Calculated properties

C7H8As2O2 in Cc, No. 9 by r2SCAN+D3(BJ) → electron effective mass 0.77 m₀
α-cristobalite germanium(IV) oxide in P41212, No. 92 by HSE06 → computed Eg (direct) 5.330 eV, orientationally averaged effective hole mass (harmonic average) 2.662 m₀ [lab value: GeO2 (rutile, P42/mnm): optical gap 5.35 eV (direct-allowed transition)]